Computed values

Within HSE06, a STeY2(11-20) slab in P6_3/mmc (film thickness 10.0 Å) is found to have a density of states within about 0.2 eV of the Fermi level of 0.489 states/eV per atom.